a-Si3N4 with an areal density of 4.3 per nm² for NH2 and 4.3 per nm² for NH, reaction N-H* + MoO2Cl2 → N-MoO2Cl* + HCl at a full inhibitor layer of 1,2,4-triazole (bound by triazole + NH2* → C2H2N3* + NH3; 3.4 per nm²), 1.16 nm² cell by r2SCAN+rVV10 (remark: one patch of a glass that a learned potential made; the slab has a lower form) -> QTAIM charge of the reacting N atom at the transition state -2.08 e, QTAIM charge of the reacting H atom at the transition state 0.42 e, QTAIM charge of the reacting Mo atom at the transition state 2.54 e, QTAIM charge of the reacting Cl atom at the transition state -0.49 e